Simulation summary

Task: estimate the PBEsol result for KBaTi2O6 (Fm-3m, cubic).
Answer: bulk modulus B 168 GPa

Q: What does PBEsol give for TaS4 (P4/mcc)?
A: The bulk modulus B is 75 GPa.

Q: What does PET-OMat-S (machine-learned potential) give for Ti2Co2Ag (Immm, orthorhombic)?
A: The bulk modulus B is 144 GPa.

Q: What does PBEsol give for YLuRu4Ge2Si2 (Amm2, orthorhombic)?
A: The bulk modulus B is 160 GPa.

Q: What does SG4 give for LaRhH6 (R-3m, rhombohedral)?
A: The bulk modulus B is 72 GPa.

Task: estimate the HISS result for CaAl2La (Fm-3m, cubic).
Answer: bulk modulus B 47 GPa

Q: What does rVV10 give for Mo2SSe2Te (R3m, rhombohedral)?
A: The bulk modulus B is 50 GPa.

Task: estimate the PET-OMAD-S (machine-learned potential) result for Zn4SnSiO8 (F-43m).
Answer: bulk modulus B 169 GPa

Task: estimate the PET-OMAD-S (machine-learned potential) result for BeCdSn2Sb4 (I-4).
Answer: bulk modulus B 44 GPa

Task: estimate the HSE06 result for BaCd4La (F-43m, cubic).
Answer: bulk modulus B 39 GPa

Task: estimate the SevenNet-l3i5 (machine-learned potential) result for La4Ga4SeS (C2/m, monoclinic).
Answer: bulk modulus B 58 GPa

Q: What does PBEsol give for Ba2ZnCuAl6 (R-3m, rhombohedral)?
A: The bulk modulus B is 52 GPa.

Task: estimate the r2SCAN result for ordered GaP0.25As0.75 (I-42m, tetragonal).
Answer: bulk modulus B 76 GPa

Task: estimate the HSE06 result for BaCd2 (P6/mmm) (remark: doubtful: it relaxed to a cell whose proportions differ from the given one's by over 8%).
Answer: bulk modulus B 23 GPa

Q: What does PET-OMat-S+D3(BJ) (machine-learned potential) give for BaAlSnH (P3m1)?
A: The bulk modulus B is 42 GPa.

Task: estimate the PBEsol result for Ti2NiAu (P4mm, tetragonal).
Answer: bulk modulus B 162 GPa

Q: What does MACE-MPA-0 (machine-learned potential) give for CaYCuAg (F-43m, cubic)?
A: The bulk modulus B is 50 GPa.

Q: What does BEEF-vdW give for Hf3SnH (Pm-3m)?
A: The bulk modulus B is 122 GPa.

Task: estimate the PBEsol result for LuAuSSe (R-3m, rhombohedral).
Answer: bulk modulus B 73 GPa

Q: What does Stillinger-Weber (force field) give for Zn2Hg2SeTe3 (P3m1, trigonal)?
A: The bulk modulus B is 49 GPa.

Task: estimate the MACE-MPA-0 (machine-learned potential) result for V3GaO6 (R3, rhombohedral).
Answer: bulk modulus B 193 GPa

Q: What does PET-OMAD-S (machine-learned potential) give for Ga4In2N2Sb3As (P1, triclinic)?
A: The bulk modulus B is 69 GPa.

Task: estimate the PBEsol result for NbW2CN2 (Amm2, orthorhombic).
Answer: bulk modulus B 377 GPa

Q: What does MACE-MPA-0 (machine-learned potential) give for MgPtO3 (R3c, rhombohedral)?
A: The bulk modulus B is 176 GPa.